First-principles data

AlSb$_3$S$_2$Se$_4$ (space group Cm) was studied in PET-MAD-S 1.6 (machine-learned potential), where its volume equals 38 A^3/atom.

Within r2SCAN+SOC, Nb8AgPd3 (space group C2/m) is found to have a volume of 17 A^3/atom.

Ta$_{10}$VCr (space group C2/m) was studied in vdW-DF3-opt1, where its volume equals 17 A^3/atom.

Within SG4, Ta$_5$W$_3$N$_8$ (space group C2/m) is found to have a volume of 10 A^3/atom.

Within r2SCAN meta-GGA, Ga$_2$NP (space group P$\bar{4}$m2) is found to have a volume of 15 A^3/atom.

Within r2SCAN meta-GGA, Nb$_3$Mo$_5$ (space group Amm2) is found to have a volume of 16 A^3/atom.

Ti$_2$Pt$_2$NiCuAl$_2$ (space group P$\bar{4}$m2) (under 2.5 GPa pressure) was studied in r2SCAN meta-GGA, where its volume equals 14 A^3/atom.

TiSnSe$_4$ (space group P$\bar{3}$m1) was studied in r2SCAN+D3(BJ), where its volume equals 24 A^3/atom.